Compound  System  Theory  Remark  Result
amorphous Ga-Zn oxide (Ga:Zn = 5:1)  O atom (neighbours Ga at 1.79 Å (which has 4 O), Ga at 1.96 Å (5 O), Zn at 1.97 Å (4 O)), defect-free, quenched sample 8, 1 eV broadening, energy scale calibrated to ZnO's measured peak  LAK with a full core hole on r2SCAN geometries  not checked against measurements; a learned potential made the glass  O K-edge XAS peak cross-section (1st of 2 peaks) 1.11 Mb; O K-edge XAS peak cross-section (peak 2 of 2) 0.76 Mb
amorphous ternary oxide containing indium and gallium in a mole ratio of 1 to 2  mean spectrum of 8 random O atoms, pristine, quenched model 1, 1 eV broadening, energies calibrated against the measured ZnO peak  r2SCAN with a full core hole  not checked against measurements; a learned potential made the glass  O K-edge XANES peak cross-section (only peak) 1.09 Mb
amorphous indium gallium zinc oxide with an atomic ratio of In:Ga:Zn = 1:2:1  O atom (neighbours Zn at 1.94 Å (which has 4 O), Ga at 1.99 Å (4 O), In at 2.10 Å (4 O), Zn at 2.11 Å (5 O); 2.41 Å from the defect) at an O vacancy (charge +2; the missing O was bonded to 1 In, 1 Ga and 1 Zn; nearest metals Zn at 2.5 Å, In at 2.8 Å, Ga at 2.9 Å, Ga at 3.2 Å and Zn at 3.3 Å), 1 eV broadening, energies calibrated against the measured ZnO peak  LAK with a full core hole on r2SCAN geometries  not checked against measurements; a learned potential made the glass  O K-edge XAS peak cross-section (1st of 2 peaks) 1.37 Mb; O K-edge XAS peak cross-section (peak 2 of 2) 0.64 Mb
amorphous indium gallium zinc oxide with an atomic ratio of In:Ga:Zn = 3:1:1  O atom (neighbours In at 1.99 Å (which has 4 O), In at 2.12 Å (5 O), In at 2.13 Å (6 O)), pristine, quenched model 6, 1 eV broadening, energies calibrated against the measured ZnO peak  r2SCAN with half a core hole  not checked against measurements; a learned potential made the glass  O K-edge XAS peak cross-section (1st of 3 peaks) 1.12 Mb; O K-edge XAS peak cross-section (peak 2 of 3) 0.95 Mb; σ_peak (O K-edge XAS, peak 3 of 3) 0.54 Mb